First-principles data

[GGA-PBEsol] HfTiO4 [P21/m]: mean distance from the Ti site to its 4 nearest neighbours = 1.948 Å